We ran GGA-PBEsol on Mg2YAu2 (I4/mmm) and found that its volume is 20.9 Å³ per atom. We ran r²SCAN+rVV10 on Ni2ZnSn4 (C2/m) and found that its volume is 19.2 Å³ per atom. We ran DFT-LDA on a neutral P self-interstitial in InAl5P6 (C222) (cell size N_atoms = 24) and found that its calculated ε(lowest unoccupied) − ε(highest occupied) is 0.000 eV. We ran r²SCAN on MnPd5 (C2/m) (remark: not the ground state) and found that its volume is 14.9 Å³ per atom.